Calculated properties

r2SCAN meta-GGA predicts that the (210) surface of Pd3Se4 (Fd-3m) has a γ_surf of 0.62 J m⁻².

r2SCAN meta-GGA gives Y4RhSe3 (Cmmm) a ρ of 5.94 g cm⁻³, an energy relative to the most stable decomposition products of 33 meV per atom, an E_coh of 5.41 eV atom⁻¹ and a DOS at EF of 0.67 per eV per atom.

DFT (PBEsol) gives the (101̄3) facet of hexagonal MgB₂ a vacuum work function of 4.40 eV.

r2SCAN meta-GGA gives CsSc₃HfGeN₃ (Cmcm) (remark: the magnetic order is undecided) a net magnetic moment μ of 0.04 μB/atom.

r2SCAN+rVV10 gives PdTe3 (P63mc) a net magnetic moment μ of 0.00 μB/atom.

HSE06 hybrid DFT gives LiB₆C (Immm) a calculated Eg^dir of 3.49 eV.

r2SCAN+rVV10 predicts that Ba₈As₂Se₅ (I4/mmm) has a ρ of 4.67 g cm⁻³, an energy relative to the most stable decomposition products of 109 meV per atom, an E_coh of 4.43 eV atom⁻¹ and a DOS at EF of 0.22 per eV per atom.

optB86b-vdW gives GaClF₂ (P4/ncc) a calculated E_gap of 1.95 eV.